Calculated properties

At the r2SCAN meta-GGA level, the 24 Zn atoms in a-InGaZnO4 model prepared by cooling at 3 K/ps (defect-free, quenched sample 2) (remark: such values missed their lab check; a learned potential made the glass) shows a mean absolute ⁶⁷Zn quadrupolar coupling constant C_Q over all sites of 20.6 MHz, an average absolute nuclear quadrupole coupling constant (C_Q) of ⁶⁷Zn for the 20 sites with 4-fold oxygen coordination of 20.1 MHz and an average absolute nuclear quadrupole coupling constant (C_Q) of ⁶⁷Zn for the 4 sites with 5-fold oxygen coordination of 23.3 MHz.